First-principles data

the reaction Sc(cyclo[C(CH2)CHCHCHCH])(MeCp)2* → Sc(MeCp)2* + cyclo[C(CH2)CHCHCHCH]* on Al/Sc-terminated Al3Sc(111) was studied in harmonic transition-state theory on r2SCAN+rVV10//rev-vdW-DF2 (remark: the same calculation in rev-vdW-DF2 missed its lab check on barriers; a bond is so stretched that an adsorbate may be little more than its pieces; the path may rise further; the path may not begin at the reactant's pose; only an estimate, as no saddle converged), where its log10 k_fwd (s⁻¹) at 200 °C equals 8.5, its log10 k_fwd (s⁻¹) at 300 °C equals 9.3 and its log10 k_fwd (s⁻¹) at 400 °C equals 9.9.
Within HSE06, the Mo_i defect in 4H-SiC (most stable configuration of each charge state) (remark: not checked against measurements) is found to have a donor level (0/+1) above Ev of 1.85 eV, a pressure coefficient of the (+1/0) charge transition level with respect to the valence band edge of -3 meV/GPa and a pressure coefficient of EC − ε(+1/0) of 5 meV/GPa.
Within vdW-DF2, aminobenzene on an otherwise adsorbate-free Rh(111) facet (molecular adsorption, coverage 1.01 nm⁻²) is found to have a shortest interfacial N-Rh bond, adsorbate N to substrate Rh of 2.33 angstrom.
Within optB88-vdW//rev-vdW-DF2, the reaction MoO2(acac)2(g) + CH3CH2OH(g) → Mo(s) + 5 CH2CHOH(g) + 2 CO(g) (acac: acetylacetonate) (remark: this method missed its lab check, putting depositions too far uphill) is found to have an E_elec(products) − E_elec(reactants) of 8.54 eV, a ΔG_rxn (200 °C, each gas at 1 bar) of 4.25 eV, a ΔG_rxn (300 °C, each gas at 1 bar) of 3.43 eV and a ΔG_rxn (400 °C, each gas at 1 bar) of 2.61 eV.
the aqueous oxidation of the Si-Si bond of SiH3-SiH3 (a cluster model of silicon) by peracetic acid with HF (3 additional explicit water molecules, 1 M preassociated etchant, single-step oxidation) was studied in ωB97M-V/C-PCM//B3LYP-D4 (remark: this method missed its lab check), where its Gibbs energy of activation at 25 °C taken as the largest increase from the reactants or any preceding minimum equals 127.8 kJ mol⁻¹ and its base-10 logarithm of the per-bond Eyring rate in s⁻¹ at 25 °C and a pre-associated etchant concentration of 1 mol L⁻¹ equals -9.6.
The Au_Zr defect in monoclinic ZrO2 (P2_1/c) (most stable configuration of each charge state) was studied in HSE06 (remark: not checked against measurements), where its relaxation volume ΔV_rel of the +1 charge state, Fermi energy at the valence band edge equals 0.2 Å3, its relaxation volume for q = +1, EF at the CBM equals -0.4 Å3, its dΔE_f/dε for (001) in-plane biaxial strain (positive in tension), q = +1, εF = 0 at the VBM equals 118 meV/% and its formation energy change per unit tensile strain under [100] uniaxial stress, q = +1, EF at the valence band maximum equals 24 meV/%.
the gas-phase reaction LuI3 → LuI2 + I was studied in r2SCAN-D4//PBE0-D3(BJ) (remark: not checked against measurements), where its BDE at 298 K equals 369.1 kJ mol⁻¹.
Within ωB97M-V//r2SCAN+rVV10, pentakis(dimethylamido)tantalum adsorbed on non-crystalline Al2O3 with 7.2 surface OH groups per square nanometer (slab cell with a surface area of 1.11 nm²) (remark: not checked against measurements; crowded by its periodic images; includes a rearrangement of the surface; one patch of a glass that a learned potential made; the slab has a lower form) is found to have a molecular adsorption energy (negative if bound) of -1.86 eV.